DFT results

## In7 Se8 V1 (space group P$\bar{6}$m2, hexagonal), near configuration
r2SCAN+D3(BJ)-ATM results
interaction energy of the pair (negative for attraction): 1.312 eV

## Be1 Ru4 Sn7 (space group Cm, monoclinic), middle dopant pair
SevenNet-l3i5 (machine-learned potential) results
interaction energy of the pair (negative for attraction): 0.011 eV

## C4 Ga4 Mo7 Ta1 (space group Aem2, orthorhombic), pair in the far arrangement
HSE results
remark: doubtful: it includes the strain energy of another functional's geometry
interaction energy of the pair (negative for attraction): 0.012 eV

## Ge2 Ni5 S8 Sb1 (space group I$\bar{4}$m2, tetragonal), pair in the far arrangement
r²SCAN results
remark: doubtful
interaction energy of the pair (negative for attraction): -0.157 eV

## Al7 La4 Ni1 Pd6 Pt2 (space group P$\bar{4}$2m, tetragonal), pair in the far arrangement
TM results
remark: doubtful: it includes the strain energy of another functional's geometry
interaction energy of the pair (negative for attraction): -0.099 eV

## Cr15 Sb1 (space group I4$_1$/amd, tetragonal), pair in the far arrangement
r2SCAN+rVV10 results
remark: doubtful: it includes the strain energy of another functional's geometry
interaction energy of the pair (negative for attraction): 0.425 eV

## Cd8 Lu1 S9 (space group Cm, monoclinic), middle dopant pair
PET-OMat-S (machine-learned potential) results
interaction energy of the pair (negative for attraction): 0.874 eV

## B2 Cl1 F9 Ni2 (space group P1, triclinic), near configuration
HSE results
remark: not the ground state; doubtful: it includes the strain energy of another functional's geometry
interaction energy of the pair (negative for attraction): 0.880 eV

## As8 P3 Sb1 Ta6 (space group Cm, monoclinic), pair in the far arrangement
r2SCAN+SOC results
remark: doubtful: it includes the strain energy of another functional's geometry
interaction energy of the pair (negative for attraction): -0.041 eV

## Al19 Mg1 Mo4 (space group P1, triclinic), middle dopant pair
PET-OMat-S (machine-learned potential) results
interaction energy of the pair (negative for attraction): 0.086 eV

## Al8 Fe1 Mn7 (space group Fd$\bar{3}$m, cubic), pair in the far arrangement
HSE results
remark: doubtful: it includes the strain energy of another functional's geometry
interaction energy of the pair (negative for attraction): 0.160 eV

## Cl6 Sb1 Se11 (space group Cm, monoclinic), pair in the far arrangement
r2SCAN+D3(BJ) results
remark: doubtful: the reference from which the result counts may be unsound
interaction energy of the pair (negative for attraction): -1.365 eV

## Ir4 La1 Mo11 (space group P1, triclinic), middle dopant pair
MACE-MPA-0 (machine-learned potential) results
remark: doubtful: the cells may differ in a second way, such as a distortion that only some of them made, so their differences needn't come from the stated change
interaction energy of the pair (negative for attraction): -0.612 eV

## HfSc8Ge3N3 (space group Cm), middle pair
HSE results
remark: doubtful: it includes the strain energy of another functional's geometry
interaction energy of the pair (negative for attraction): 0.324 eV

## La1 O14 Ta2 Y5 (space group P1, triclinic), near configuration
r²SCAN results
remark: doubtful: the reference from which the result counts may be unsound
interaction energy of the pair (negative for attraction): 0.630 eV

## Al1 C2 Ge13 (space group Cm, monoclinic), middle dopant pair
HSE results
remark: doubtful: it includes the strain energy of another functional's geometry
interaction energy of the pair (negative for attraction): -0.002 eV

## Ag7HgAl4 (space group C2/m), far pair
GGA-PBEsol results
remark: doubtful
interaction energy of the pair (negative for attraction): 0.052 eV

## Au19 Cu14 Pt2 (space group R$\bar{3}$, rhombohedral), pair in the far arrangement
PET-OMat-S (machine-learned potential) results
interaction energy of the pair (negative for attraction): -0.015 eV

## Ga1 Ge10 Si6 Sn7 (space group P1, triclinic), middle dopant pair
AM05 results
remark: doubtful: it includes the strain energy of another functional's geometry
interaction energy of the pair (negative for attraction): 0.134 eV

## Pd11 Sn4 Ta1 (space group Amm2, orthorhombic), near configuration
PET-OMat-S (machine-learned potential) results
interaction energy of the pair (negative for attraction): 0.070 eV

## Al5 B20 C2 N23 (space group P1, triclinic), pair in the far arrangement
HSE results
remark: doubtful: it includes the strain energy of another functional's geometry
interaction energy of the pair (negative for attraction): 0.139 eV

## Cu5 Ga6 Sc1 Si1 (space group P1, triclinic), middle dopant pair
HSE results
remark: doubtful: it includes the strain energy of another functional's geometry
interaction energy of the pair (negative for attraction): -0.028 eV

## Ag10 Al1 Au2 Sn3 (space group P4mm, tetragonal), middle dopant pair
HISS results
remark: doubtful: it includes the strain energy of another functional's geometry
interaction energy of the pair (negative for attraction): 0.164 eV

## Ir4 Mo11 Ta1 (space group Immm, orthorhombic), near configuration
PET-OMat-S (machine-learned potential) results
interaction energy of the pair (negative for attraction): 0.062 eV

## Al1 Pd2 Pt13 (space group P4/mmm, tetragonal), pair in the far arrangement
r2SCAN+SOC results
remark: doubtful: it includes the strain energy of another functional's geometry
interaction energy of the pair (negative for attraction): 0.076 eV

## Ge14 Sb2 Se19 (space group P1, triclinic), near configuration
HSE results
remark: doubtful: it includes the strain energy of another functional's geometry
interaction energy of the pair (negative for attraction): -0.954 eV

## As2 In6 P5 Zn1 (space group C2, monoclinic), middle dopant pair
CHGNet 0.3.0+D3(BJ) (machine-learned potential) results
interaction energy of the pair (negative for attraction): -0.046 eV

## Cl8 F1 Re3 (space group Cm, monoclinic), pair in the far arrangement
r2SCAN+rVV10 results
remark: doubtful: the reference from which the result counts may be unsound
interaction energy of the pair (negative for attraction): -0.379 eV

## AlGe9Si2 (space group P1), middle pair
GGA-PBEsol results
remark: doubtful: the reference from which the result counts may be unsound
interaction energy of the pair (negative for attraction): 0.125 eV

## TaMo3Se7Cl (space group Cm), far pair
PET-MAD-S 1.6 (machine-learned potential) results
remark: doubtful: it includes the strain energy of another functional's geometry
interaction energy of the pair (negative for attraction): -0.893 eV

## Ca3 Cl1 N7 Ta3 W1 (space group Cm, monoclinic), middle dopant pair
r2SCAN+SOC results
remark: doubtful: it includes the strain energy of another functional's geometry
interaction energy of the pair (negative for attraction): -3.390 eV

## Mg4 O11 Se1 Si4 (space group P1, triclinic), middle dopant pair
PET-OMat-S (machine-learned potential) results
interaction energy of the pair (negative for attraction): -3.748 eV